With hybrid DFT (HSE06), we obtain for the Be_Ga–Mn_Ga center in wurtzite GaN (charge -1, spin 2, about Cs symmetry, nucleus: Ga with 4 N at 1.92 to 1.96 Å, 3.23 Å from the atom with the most spin, mean of 2 alike) a CQ(⁶⁹Ga) of -5.93 MHz, an asymmetry parameter of the electric-field-gradient (EFG) tensor of 0.60, a Voronoi spin population of the atom of 0.008 electrons, a Ns↑ − Ns↓ in the atom's PAW sphere of 0.002 electrons, a net p-electron spin within the atom's projector augmented-wave sphere of 0.003 electrons and a d-projected spin magnetization within the atom's PAW sphere of 0.002 electrons. With r2SCAN on HSE06 geometries, we obtain for the Rh_Ga defect in β-Ga2O3 (charge +1, spin 1/2, on the Ga site with 6 O at a mean 2.00 Å, about Cs symmetry, nucleus: Ga with 6 O at 1.92 to 2.13 Å, 3.12 Å from the atom with the most spin, mean of 2 alike) a CQ(⁶⁹Ga) of 10.4 MHz and a Voronoi spin population of the atom of 0.001 electrons.